DFT results

crystal	symmetry	case	functional	remark	energy relative to the C222 order with 100% unlike pairs [meV/atom]
K2Ag2TiS4	#3	C222 site ordering, fraction of unlike pairs = 50%	MACE-MPA-0 (machine-learned potential)	-	39.58
Cs2Cu2ZrTe4	#3	C222 site ordering, fraction of unlike pairs = 50%	SG4	doubtful: it includes the strain energy of another functional's geometry	64.50
Cs2Cu2HfSe4	#1	-	hybrid DFT (HSE06)	-	106.2